First-principles data

Within r2SCAN+rVV10, an O vacancy near the interface of HfO2 on Si(001) (0.3 Å into the amorphous HfO2 from interface 1, the upper (001) face of Si against HfO2, total charge 0, reaction: among the atoms of the O vacancy + H2, a step that breaks Si-H, Si-H and O-Hf and forms Si-H and Si-H) (remark: one path at one site in one model; not checked against measurements) is found to have a formation energy of the initial state from the neutral site and gas-phase H2 of -0.16 eV and a final-state energy on the reaction path, measured from the unreacted neutral site and isolated H2 of 0.15 eV.
Within DFT-HSE06, an O vacancy near the interface of amorphous HfO2 on amorphous In3GaZn2O8 (2.8 Å into the amorphous In3GaZn2O8 from interface 2, total charge 0, reaction: the O vacancy + H2 → 2 H on its cations) (remark: one path at one site in one model; not checked against measurements) is found to have a formation energy of the initial state from the neutral site and gas-phase H2 of 0.72 eV, a transition-state energy relative to the isolated neutral site and gas-phase H2 of 1.40 eV and a final-state energy on the reaction path, measured from the unreacted neutral site and isolated H2 of 0.26 eV.
near-interface regular Hf–O bond, a-HfO2 on a-InGa3Zn2O8 (3.0 Å into the amorphous HfO2 from interface 1, total charge 0, reaction: Hf-O + H2 → Hf-H + H-O) was studied in DFT-r2SCAN (remark: one path at one site in one model; the reactants have a lower arrangement; not checked against measurements), where its formation energy of the initial state from the neutral site and gas-phase H2 equals 1.25 eV.
a-HfO2/a-Al2O3 interface with a nearby oxygen vacancy (0.9 Å into the amorphous Al2O3 from interface 1, total charge 0, reaction: the O vacancy + H2 → 2 H on its cations) was studied in RPBE (remark: one path at one site in one model; not checked against measurements), where its formation energy of the initial state from the neutral site and gas-phase H2 equals 1.11 eV and its transition-state energy relative to the isolated neutral site and gas-phase H2 equals 1.32 eV.
Within DFT-HSE06, near-interface regular Al–O bond, a-Al2O3 on a-InGaZnO4 (0.8 Å into the amorphous Al2O3 from interface 2, total charge 0, reaction: Al-O + H2 → Al-H + H-O) (remark: one path at one site in one model; not checked against measurements) is found to have a formation energy of the initial state from the neutral site and gas-phase H2 of 0.77 eV and a transition-state energy relative to the isolated neutral site and gas-phase H2 of 1.34 eV.
an O vacancy near the interface of amorphous SiO2 on amorphous InGaZnO4 (6.4 Å into the amorphous InGaZnO4 from interface 1, total charge 0, reaction: the O vacancy + H2 → 2 H on its cations) was studied in DFT-r2SCAN (remark: one path at one site in one model; may include a change elsewhere in the stack; the reactants have a lower arrangement; not checked against measurements), where its formation energy of the initial state from the neutral site and gas-phase H2 equals 1.33 eV.
a regular In-O bond near the interface of amorphous HfO2 on amorphous InGaZn4O7 (0.7 Å into the amorphous InGaZn4O7 from interface 2, total charge 0, reaction: In-O + H2 → In-H + H-O) was studied in RPBE (remark: one path at one site in one model; not checked against measurements), where its formation energy of the initial state from the neutral site and gas-phase H2 equals 0.57 eV, its transition-state energy relative to the isolated neutral site and gas-phase H2 equals 1.99 eV and its final-state energy on the reaction path, measured from the unreacted neutral site and isolated H2 equals 0.88 eV.
a regular As-As bond near the interface of Al2O3 on As-terminated In0.5Ga0.5As(001) (1.2 Å into the In0.5Ga0.5As from interface 2, the lower As-terminated (001) face of In0.5Ga0.5As against Al2O3, total charge 0, reaction: As-As + H2 → As-H + H-As) was studied in RPBE (remark: one path at one site in one model; not checked against measurements), where its formation energy of the initial state from the neutral site and gas-phase H2 equals 0.31 eV and its final-state energy on the reaction path, measured from the unreacted neutral site and isolated H2 equals 0.52 eV.
an O vacancy near the interface of SiO2 on Si0.75Ge0.25(001) strained to Si (0.1 Å into the amorphous SiO2 from interface 1, total charge 0, reaction: Si-Si + H2 → Si-H + H-Si) was studied in RPBE (remark: one path at one site in one model; not checked against measurements), where its formation energy of the initial state from the neutral site and gas-phase H2 equals 0.62 eV, its transition-state energy relative to the isolated neutral site and gas-phase H2 equals 2.79 eV and its final-state energy on the reaction path, measured from the unreacted neutral site and isolated H2 equals 0.36 eV.
Within r2SCAN+rVV10, an O vacancy near the interface between amorphous Al2O3 and bixbyite In2O3(001), Al2O3 on top (2.5 Å into the bixbyite In2O3 from interface 2, total charge 0, reaction: the O vacancy + H2 → 2 H on its cations) (remark: one path at one site in one model; not checked against measurements) is found to have a formation energy of the initial state from the neutral site and gas-phase H2 of 0.93 eV, a transition-state energy relative to the isolated neutral site and gas-phase H2 of 1.25 eV and a final-state energy on the reaction path, measured from the unreacted neutral site and isolated H2 of -0.01 eV.
near-interface regular Al–O bond, a-Al2O3 on a-In3GaZn2O8 (0.1 Å into the amorphous In3GaZn2O8 from interface 1, total charge 0, reaction: Al-O + H2 → Al-H + H-O) was studied in RPBE (remark: one path at one site in one model; not checked against measurements), where its formation energy of the initial state from the neutral site and gas-phase H2 equals 1.13 eV, its transition-state energy relative to the isolated neutral site and gas-phase H2 equals 3.00 eV and its final-state energy on the reaction path, measured from the unreacted neutral site and isolated H2 equals 1.99 eV.
Within RPBE, V_O near the interfaces of SiO2 on the two polar faces of 4H-SiC (3.1 Å into the amorphous SiO2 from interface 1, the Si face, (0001), of 4H-SiC against SiO2, total charge 0, reaction: Si-Si + H2 → Si-H + H-Si) (remark: one path at one site in one model; not checked against measurements) is found to have a formation energy of the initial state from the neutral site and gas-phase H2 of 0.97 eV, a transition-state energy relative to the isolated neutral site and gas-phase H2 of 2.50 eV and a final-state energy on the reaction path, measured from the unreacted neutral site and isolated H2 of 0.19 eV.
Within RPBE, a regular Si-O bond near the interface of SiO2 on the polar faces of Al0.25Ga0.75N (1.6 Å into the amorphous SiO2 from interface 1, the metal face, (0001), of Al0.25Ga0.75N against SiO2, total charge 0, reaction: Si-O + H2 → Si-H + H-O) (remark: one path at one site in one model; may include a change elsewhere in the stack; not checked against measurements) is found to have a formation energy of the initial state from the neutral site and gas-phase H2 of 0.48 eV, a transition-state energy relative to the isolated neutral site and gas-phase H2 of 1.72 eV and a final-state energy on the reaction path, measured from the unreacted neutral site and isolated H2 of 0.14 eV.
a regular Al-O bond near the interface of Al2O3 on Ge(001) (0.9 Å into the amorphous Al2O3 from interface 1, the upper (001) face of Ge against Al2O3, total charge 0, reaction: Al-O + H2 → Al-H + H-O) was studied in DFT-HSE06 (remark: one path at one site in one model; not checked against measurements), where its formation energy of the initial state from the neutral site and gas-phase H2 equals 0.14 eV, its transition-state energy relative to the isolated neutral site and gas-phase H2 equals 2.34 eV and its final-state energy on the reaction path, measured from the unreacted neutral site and isolated H2 equals 2.27 eV.
a-Al2O3/a-SiO2 interface with a nearby oxygen vacancy (1.2 Å into the amorphous Al2O3 from interface 1, total charge 0, reaction: the O vacancy + H2 → 2 H on its cations) was studied in HISS (remark: one path at one site in one model; not checked against measurements), where its formation energy of the initial state from the neutral site and gas-phase H2 equals 1.32 eV, its transition-state energy relative to the isolated neutral site and gas-phase H2 equals 1.63 eV and its final-state energy on the reaction path, measured from the unreacted neutral site and isolated H2 equals -1.25 eV.
Within DFT-HSE06, a regular Si-O bond near the interface of SiO2 on the polar faces of GaN (1.3 Å into the amorphous SiO2 from interface 1, the Ga face, (0001), of GaN against SiO2, total charge 0, reaction: among the atoms of Si-O + H2, a step that breaks Ga-O and H-H and forms Ga-H and O-H) (remark: one path at one site in one model; not checked against measurements) is found to have a formation energy of the initial state from the neutral site and gas-phase H2 of 0.06 eV and a final-state energy on the reaction path, measured from the unreacted neutral site and isolated H2 of 0.17 eV.
an O vacancy near the interface of monoclinic HfO2(001) on amorphous SiO2 (1.5 Å into the monoclinic HfO2 from interface 1, total charge 0, reaction: the O vacancy + H2 → 2 H on its cations) was studied in DFT-r2SCAN (remark: one path at one site in one model; the H2 is bound to the site; the start was held apart, and is no minimum; not checked against measurements), where its formation energy of the initial state from the neutral site and gas-phase H2 equals -0.17 eV.
an O vacancy near the interface of nitrided SiO2 on Si(001) (1.1 Å into the Si from interface 1, total charge 0, reaction: Si-Si + H2 → Si-H + H-Si) was studied in DFT-r2SCAN (remark: one path at one site in one model; not checked against measurements), where its formation energy of the initial state from the neutral site and gas-phase H2 equals 0.55 eV, its transition-state energy relative to the isolated neutral site and gas-phase H2 equals 2.36 eV and its final-state energy on the reaction path, measured from the unreacted neutral site and isolated H2 equals 0.75 eV.
Within r2SCAN+rVV10, a regular Ga-O bond near the interface of amorphous Al2O3 on amorphous InGa3Zn2O8 (0.9 Å into the amorphous InGa3Zn2O8 from interface 2, total charge 0, reaction: Ga-O + H2 → Ga-H + H-O) (remark: one path at one site in one model; not checked against measurements) is found to have a formation energy of the initial state from the neutral site and gas-phase H2 of 0.43 eV, a transition-state energy relative to the isolated neutral site and gas-phase H2 of 1.40 eV and a final-state energy on the reaction path, measured from the unreacted neutral site and isolated H2 of 1.11 eV.
Within r2SCAN+rVV10, a regular Si-Si bond site in the near-interface region of SiO2 on (001)-oriented Si0.5Ge0.5 pseudomorphically strained to Si (1.6 Å into the Si0.5Ge0.5 from interface 1, total charge 0, reaction: Si-Si + H2 → Si-H + H-Si) (remark: one path at one site in one model; the reactants have a lower arrangement; not checked against measurements) is found to have a formation energy of the initial state from the neutral site and gas-phase H2 of 0.71 eV.
near-interface regular Al–O bond, a-Al2O3 on a-InGaZn4O7 (1.3 Å into the amorphous Al2O3 from interface 2, total charge 0, reaction: Al-O + H2 → Al-H + H-O) was studied in HISS (remark: one path at one site in one model; not checked against measurements), where its formation energy of the initial state from the neutral site and gas-phase H2 equals 0.47 eV and its final-state energy on the reaction path, measured from the unreacted neutral site and isolated H2 equals 2.49 eV.
Within HSE06+D3(BJ), an O vacancy in the near-interface region of amorphous HfO2 on a single WSe2 layer (2.0 Å into the amorphous HfO2 from interface 1, total charge 0, reaction: the O vacancy + H2 → 2 H on its cations) (remark: one path at one site in one model; the start was held apart, and is no minimum; the H2 is bound to the site; not checked against measurements) is found to have a formation energy of the initial state from the neutral site and gas-phase H2 of -0.19 eV.
near-interface regular In–O bond, a-HfO2 on a-In2O3 (1.1 Å into the amorphous In2O3 from interface 2, total charge 0, reaction: In-O + H2 → In-H + H-O) was studied in r2SCAN+rVV10 (remark: one path at one site in one model; an end point may not be fully relaxed; not checked against measurements), where its formation energy of the initial state from the neutral site and gas-phase H2 equals 0.61 eV, its transition-state energy relative to the isolated neutral site and gas-phase H2 equals 0.87 eV and its final-state energy on the reaction path, measured from the unreacted neutral site and isolated H2 equals 0.22 eV.
Within DFT-HSE06, a regular Si-O bond near the interface of Si4O5N2 on Si(001) (0.7 Å into the Si from interface 1, total charge 0, reaction: Si-O + H2 → Si-H + H-O) (remark: one path at one site in one model; not checked against measurements) is found to have a formation energy of the initial state from the neutral site and gas-phase H2 of 0.55 eV, a transition-state energy relative to the isolated neutral site and gas-phase H2 of 1.72 eV and a final-state energy on the reaction path, measured from the unreacted neutral site and isolated H2 of 0.35 eV.